DFT results

When Bi$_2$Te [P4/nmm, no. 129] is calculated with DFT (LDA), the N(E) within ~0.2 eV of E$_F$ is 0.606 states/eV per atom.